Calculated properties

the second transition state in the aqueous cleavage of the Si-H bond of Si(OSiH3)3-H (a cluster model of silicon's native oxide) by water (helped by NH3) (3 further explicit waters, etchant at 1 mol/L, associative path; at this point: Si-H breaks and H transfer) was studied in B3LYP-D4/C-PCM, where its Si-H bond distance (bond to the leaving group) equals 1.936 Å and its magnitude of the imaginary wavenumber equals 967 1/cm.
The removal of one surface atom as SiCl4(g) on Si(111) terminated with 1 ML Cl (one per top Si atom) and carrying an extra 10.4 Cl/nm² (1.15 nm² cell) was studied in RPBE//r2SCAN+rVV10 (remark: not checked against measurements; a rebuilt layer, which a real surface needn't reach; an upper bound), where its energy required for removal at the least strongly held site found, any ligands being taken from the surface equals 2.22 eV.
The reaction [C2H5O]* + Ru(chd)(CO)3 → [C2H5O]Ru(chd)(CO)2* + CO (Ru(chd)(CO)3 = tricarbonyl(1,3-cyclohexadiene)ruthenium) at a full inhibitor layer of ethanol (bound by EtOH → C2H5O* + ½ H2; 5.7 per nm²) on clean (0001) facet of Ru (1.57 nm² cell) was studied in r2SCAN+rVV10 (remark: not checked against measurements; a spectator ligand has slipped on or left its metal), where its adsorbed-product state energy with respect to the isolated reactants equals -0.85 eV and its reaction energy to the fully separated products, referenced to the separated reactants equals 0.83 eV.
Within harmonic transition-state theory on rev-vdW-DF2, CCCCC* → CCCC* + C* on Mo(110) (remark: this method missed its lab check on barriers) is found to have a log10 k_fwd (s⁻¹) at 200 °C of 4.9, a log10 k_fwd (s⁻¹) at 300 °C of 6.4, a log10 k_fwd (s⁻¹) at 400 °C of 7.4 and a log10 of the reverse rate constant in s⁻¹ at 300 °C, per site at unit coverages of -0.1.
RuF3 adsorption on Ru/Si-terminated CsCl-type RuSi(110) was studied in optB88-vdW//rev-vdW-DF2 (remark: the same calculation in rev-vdW-DF2 missed its lab check on binding energies), where its ΔG_ads (harmonic approximation, 200 °C, 10 Pa) equals -2.40 eV, its ΔG_ads (harmonic approximation, 300 °C, 10 Pa) equals -2.08 eV and its ΔG_ads (harmonic approximation, 400 °C, 10 Pa) equals -1.77 eV.
Within r2SCAN on HSE06 geometries, S replacing O in indium gallium zinc oxide (space group #10) (Ga and Zn ordered in rows, charge +1, spin 1/2, on the O site with 2 Ga and 2 Zn at a mean 2.03 Å, about Cs symmetry, nucleus: In with 6 O at 2.14 to 2.24 Å, 4.64 Å from the atom with the most spin, mean of 2 alike) (remark: this charge is never the stable one) is found to have a quadrupolar coupling constant C_Q of ¹¹⁵In of 191 MHz and a spin density integrated over the atom's Voronoi cell of 0.000 electrons.
Within r2SCAN, the hcp Ru(0001) / C11b MoSi2(110) junction (listed from the bottom up, matched at 3:1 surface cells, strained by up to 1.9%, close-packed rows parallel) (remark: this method missed its lab check; an idealized interface) is found to have a work of adhesion between lower Ru and upper MoSi2 of 4.73 J m⁻².
Within RPBE//rev-vdW-DF2, AlF* on Ir(111) (1.03 nm² cell) (remark: not checked against measurements) is found to have a coverage-averaged adsorption energy at 1.0/nm², per adsorbate, negative when stable of -3.01 eV, a coverage-averaged adsorption energy at 3.9/nm², per adsorbate, negative when stable of -3.17 eV, a coverage-averaged adsorption energy at 7.8/nm², per adsorbate, negative when stable of -3.12 eV, a coverage-averaged adsorption energy at 11.6/nm², per adsorbate, negative when stable of -2.92 eV, a coverage-averaged adsorption energy at 12.6/nm², per adsorbate, negative when stable of -2.75 eV and a coverage-averaged adsorption energy at 13.6/nm², per adsorbate, negative when stable of -2.64 eV.